Calculated properties

At the PBEsol ΔSCF on r2SCAN+rVV10 geometries level, a surface Al atom (bonded to 3 N and F; 1.8 Å below the adsorbate-free surface's top heavy atom; one of 2 alike) beside intact adsorbed SiH4 on AlN(0001) with 3/4 ML of F (1 ML = one per top-layer Al atom) (coverage 1.00 per nm²) (remark: its lab check passed, but had no case like this; the slab has an unscreened polarization field; the slab's own field lowers the top's lines by roughly 0.55 eV against the substrate's; a bond of the surface opens) shows an Al 2p3/2 binding energy shift relative to the substrate peak of 0.81 eV.
According to r2SCAN ΔSCF on r2SCAN+rVV10 geometries, an Al atom (in C4H10AlO4; bonded to O and C, and to 3 O of the surface) of the adsorbed product of the step O-AlMe(OiPr)* + O3 → O-AlMe(OCMe2-OOOH)* (earlier: AlMe2(OiPr) monomer binds at O-H and loses Me as CH4) on hydroxylated α-Al2O3(0001) surface with 15.3 bridging OH groups per nm² (coverage 0.73 per nm²) (remark: its lab check passed, but had no case like this; the product may have lower forms) has an Al 2p3/2 binding energy shift relative to the substrate peak of 0.12 eV, an Al 2p3/2 XPS shift due to initial-state effects, measured from the substrate's own peak of -0.11 eV and a final-state term of ΔEB(Al 2p3/2) relative to the substrate peak of 0.23 eV.